Simulation summary

Task: estimate the r²SCAN+rVV10 result for the band of the antisymmetric deformation of CH3 bonded to Si (mixed with the umbrella of CH3 bonded to N; 5 modes per cell) at the reacting site after the step SiMe3(NMe2) → SiMe3* + NMe2* on bare (0001)-oriented β-Si3N4 surface (cell area 1.5 nm²) (remark: such values missed their lab check in r2SCAN+rVV10; the product may have lower forms).
Answer: intensity-weighted mean harmonic frequency 1413 cm⁻¹ and harmonic wavenumber with deuterium substituted for hydrogen 1019 cm⁻¹

Task: estimate the RPBE result for O substituting for N at the Σ5 (210)[001] symmetric tilt boundary in rocksalt TiN (0.80 nm² per solute atom) (remark: not checked against measurements).
Answer: segregation energy at the most stable site, relative to a substitutional site in bulk TiN (negative = favorable segregation) -0.31 eV

Task: estimate the r²SCAN+rVV10 result for Co_3 cluster on the clean m-ZrO2(-111) surface (prior to any reaction with the substrate) (remark: this method missed its lab check).
Answer: heaped or upright minus flat-lying energy difference 0.55 eV

Q: What does optB88-vdW//rev-vdW-DF2 give for (CH3)3CNH2 on Ru(0001) with 1.3 dmpd nm⁻² preadsorbed (1.59 nm² cell, dmpd: 2,4-dimethylpentadienyl) (remark: the same calculation in rev-vdW-DF2 missed its lab check on clean surfaces; the clean surface's cell may differ in width)?
A: The change in adsorption energy relative to the clean surface (positive = weaker binding) is 0.13 eV.

Q: What does HSE06 on r²SCAN geometries give for an O atom (bonded to 4 In; 3.37 Å from the defect) at interstitial H (charge -1; as a hydroxyl; nearest metals Zn at 2.2 Å, In at 2.3 Å, In at 2.6 Å, In at 2.8 Å and In at 3.4 Å) in amorphous In-Zn oxide (In:Zn = 5:1) (remark: such values missed their lab check; a learned potential made the glass; it may ionize in a larger cell; metals trap two of the electrons, and in HSE06 such forms are almost never as stable as charge +1)?
A: The ¹⁷O quadrupole coupling C_Q (eQV_zz/h) is -3.16 MHz.

Q: What does r²SCAN+rVV10 give for Nb on Mo's site beside Cl on S's site in free-standing monolayer 2H-MoS2?
A: The equilibrium charge state at midgap is 0.00 e.

Task: estimate the result of a mean-field microkinetic model on RPBE//rev-vdW-DF2 (worse than guessing on published processes) for MeCpRh(CHD)/CH3CH2OH thermal ALD of Rh on Rh(111) (doses: 10 Pa for 2 s then 100 Pa for 10 s, with 5 s purges, chd: 1,3-cyclohexadiene) (remark: this model missed its lab check; the model has no sink for the precursor's carbon, so any that stays limits growth; no growth of Rh, with solid C favoured; that may be false, as this functional puts deposition too far uphill).
Answer: net growth per cycle (GPC) of Rh at 400 °C 0.00 atoms/nm²

Q: What does rev-vdW-DF2 give for a vacancy of B beside O on N's site in free-standing monolayer h-BN (remark: the conduction band edge is a weakly bound state; such values missed their lab check)?
A: The E_c − ε(0/1-) is 2.51 eV.

Q: What does RPBE on rescaled r²SCAN geometries give for brittle cleavage along a (001) sheet of V solutes occupying Mo lattice sites in moly disilicide (I4/mmm, tetragonal) (C11b structure, 2.44 V per nm² or 1 per 4 primitive cells of the plane, charge-neutral cell, cleaved between atomic planes 1.33 Å apart, Si-terminated on both sides) (remark: not checked against measurements)?
A: The change in the work of rigid separation from the pure host value, per vanadium atom is -0.09 eV, the maximum traction under rigid separation (estimated at the r2SCAN peak-traction opening) is 31.4 GPa and the estimated change in peak cohesive stress (σ_max − σ_max,pure)/σ_max,pure at the r2SCAN peak-traction opening is -2.5 %.

Q: What does DD-PBE0 on HSE06 geometries give for a fluorine–yttrium defect pair (F_O–Y_Hf) in monoclinic hafnium(IV) oxide (charge +1, spin 1/2, on the O site with 3 Hf at a mean 2.08 Å, about C1 symmetry, nucleus: Hf with 7 O at 2.04 to 2.24 Å, 2.15 Å from the atom with the most spin) (remark: the isotropic part lacks core polarization)?
A: The isotropic hyperfine coupling constant of ¹⁷⁷Hf is -16.5 MHz and the dipolar ¹⁷⁷Hf hyperfine coupling constant T (A∥ = a_iso + 2T) is -0.70 MHz.

Q: What does RPBE//rev-vdW-DF2 give for SiH3Cl adsorbed on a MnP-type RhSi(011) slab (axes b < a < c), Si-terminated and precovered with 20.2 Rh per nm² (surface cell area 1.58 nm²) (remark: the same calculation in rev-vdW-DF2 missed its lab check on clean surfaces; an adsorbed state may be short-lived; it may split as it lands)?
A: The surface binding energy of the adsorbate, E_b (negative if bound) is -0.02 eV.

Task: estimate the HSE06 on r²SCAN geometries result for an O atom (bonded to 1 In, 1 Ga and 1 Zn; 3.53 Å from the defect) at interstitial H (charge +1; as a hydroxyl; nearest metals Ga at 2.4 Å, In at 2.6 Å, Ga at 2.6 Å, In at 2.9 Å and In at 2.9 Å) in amorphous mixed oxide of indium, gallium and zinc in the atomic proportions 3:1:1 (remark: such values missed their lab check; a learned potential made the glass).
Answer: ¹⁷O quadrupole coupling C_Q (eQV_zz/h) 4.19 MHz

Q: What does PBEsol on rescaled r²SCAN geometries give for cleavage fracture on (100) planes in titanium monosilicide (Pnma, orthorhombic) (isotypic with FeB, axes ordered b < c < a, fracture between layers 0.96 Å apart, Ti exposed on both fracture faces) (remark: not checked against measurements; may be of another magnetic state)?
A: The ideal work of separation to form two surfaces relaxed with (1×1) periodicity is 5.23 J m-2, the unrelaxed work of separation (both surfaces combined) is 5.85 J m-2 and the maximum traction under rigid separation (estimated at the r2SCAN peak-traction opening) is 32.5 GPa.

Task: estimate the result of a mean-field microkinetic model on RPBE//rev-vdW-DF2 (worse than guessing on published processes) for thermal ALD of tungsten on W(110) with WCl6 as the precursor, followed by O2 and then H2 (doses: 10 Pa for 2 s then 100 Pa for 10 s then 100 Pa for 10 s, with 5 s purges) (remark: this model missed its lab check; saturation is unsure, as dense layers rebuild the surface; no growth of W, with solid WO3 favoured; that may be false, as this functional puts deposition too far uphill).
Answer: net growth per cycle (GPC) of W at 100 °C 0.00 atoms/nm²

Task: estimate the PBEsol ΔSCF on r²SCAN+rVV10 geometries result for a Hf atom (bonded to 4 I, and to 3 Co of the surface) of intact adsorbed HfI4 on adsorbate-free Co (0001) facet (1.19 nm⁻² coverage) (remark: not checked against measurements; about the mean of a spin-split line; less sure for a transition metal in a compound).
Answer: work-function-corrected Hf 4f7/2 binding energy shift vs. Hf with 4 bonded I neighbours in HfI4 vapour (Φ of the adsorbate-free surface added) -2.52 eV

Q: What does DD-r²SCAN give for O on C's site next to Sc on Si's site in 4H-SiC (P63mc) (in its lowest form at each charge) (remark: not checked against measurements)?
A: The lowest eigenvalue of the elastic dipole tensor in charge state +1, with the Fermi level at the VBM (positive for lattice expansion) is 0.1 eV, the P_2 (principal elastic dipole components ordered P_1 ≤ P_2 ≤ P_3, positive = expansive), q = +1, E_F = E_VBM is 10.1 eV and the P_max(q = +1, E_F = E_VBM), largest eigenvalue of the elastic dipole tensor (positive = expansion) is 16.9 eV.

Q: What does r²SCAN-D4//ωB97X-D3(BJ) give for gaseous Mn(SiH3)(CO)4 (name: tetracarbonyl(silyl)manganese) (remark: not checked against measurements; the double hybrid and the other functionals disagree)?
A: The electron affinity (vertical) is 2.45 eV.

Task: estimate the ωB97M-V//r²SCAN+rVV10 result for the ligand transfer F* + CCl4 → Cl* + CFCl3, which hands Cl to the added Al atom (originally bonded to 5 F) on α-AlF3(01-12) carrying one AlF3 adspecies (1.92 nm² surface cell) (remark: r2SCAN+rVV10 missed its lab check on barriers; a higher saddle may lie on the way; the barrier may be largely the molecule's release from another site).
Answer: activation energy from the adsorbed state 1.49 eV and energy of the TS referenced to the separated reactants 0.81 eV

Q: What does r²SCAN-D4//ωB97X-D3(BJ) give for the gas-phase protolysis Ti(CH3)2Cp2 + HI → Ti(CH3)Cp2I + CH4 (remark: the same calculation in ωB97M-V missed its lab check on transition metals' reaction enthalpies)?
A: The enthalpy change of the reaction at 298 K is -188.0 kJ mol⁻¹.

Q: What does r2SCAN give for a scandium–titanium defect pair (Sc_Hf–Ti_Hf) in ordered Hf0.5Zr0.5O2 (Pc, monoclinic) (polar orthorhombic phase, alternating Hf/Zr (001) layers, charge state -1) (remark: such values missed their lab check)?
A: The initial-state chemical shift of the oxygen 1s binding energy for one atom 2.9 Å from the centre of the defect, referenced to the perfect lattice is -0.28 eV, the initial-state chemical shift of the oxygen 1s binding energy for one atom 3.0 Å from the centre of the defect, referenced to the perfect lattice is -0.28 eV, the initial-state chemical shift of the oxygen 1s binding energy for one atom 3.1 Å from the centre of the defect, referenced to the perfect lattice is -0.04 eV, the initial-state chemical shift of the oxygen 1s binding energy for one atom 3.7 Å from the centre of the defect, referenced to the perfect lattice is -0.09 eV, the initial-state chemical shift of the oxygen 1s binding energy for one atom 3.8 Å from the centre of the defect, referenced to the perfect lattice is -0.32 eV and the initial-state chemical shift of the oxygen 1s binding energy for one atom 3.9 Å from the centre of the defect, referenced to the perfect lattice is -0.13 eV.

Task: estimate the optB88-vdW//rev-vdW-DF2 result for *CCH2NH2 → *CCHNH2 + *H on the Co/Si-terminated CoSi2(110) facet (remark: the same calculation in rev-vdW-DF2 missed its lab check).
Answer: activation barrier relative to the adsorbed reactant 0.97 eV

Q: What does LDA give for Y-Ta co-doped m-HfO2 (P21/c), 6.25 cat% Y and 6.25 cat% Ta (epitaxially strained to the (001) plane of the polar phase at 0% biaxial strain, in its own lowest-energy orientation, single Hf28Y2Ta2O64 SQS) (remark: not checked against measurements)?
A: The ΔE vs. polar Pca21 film is -37.6 meV per formula unit.

Task: estimate the r²SCAN+rVV10 result for (001)-oriented polar orthorhombic HfO2 (space group Pca2_1) between short-circuited titanium-terminated TiN(111) electrodes (8 cation planes thick, rock-salt TiN strained to fit the film, abrupt single-domain model, polarization counted from cubic fluorite, with 1/2 O removed and 1/2 F added for each outermost cation at its top interface, polarized away from the top interface) (remark: not checked against measurements).
Answer: E_⊥ in the film (normal to the film plane, negative if opposing P) -0.3 MV/cm

Q: What does r2SCAN give for a Zn atom (neighbours O at 2.02, 2.06, 2.07 and 2.12 Å; H at 1.72 Å; nearest metal Zn at 2.82 Å; 1.72 Å from the defect) at an O vacancy with one H 4.4 Å away (charge +1; as H on metal; the missing O was bonded to 2 Ga and 1 Zn; the metals nearest to the vacant site are Ga at 1.8 Å, Ga at 2.0 Å, Zn at 2.7 Å, Zn at 2.9 Å and Zn at 3.2 Å) in a-InGaZnO4 cooled at a rate of 3 × 10¹² K/s (remark: not checked against measurements; a learned potential made the glass; without the cell's charged background, about 0.2 eV higher per unit of positive charge; with the core hole its sign may differ)?
A: The ΔE_B(Zn 1s, initial state) with respect to the pristine-film Zn average is 0.20 eV and the initial-state contribution to the Zn 1s binding energy shift, referenced to the same atom with no defect present is -0.18 eV.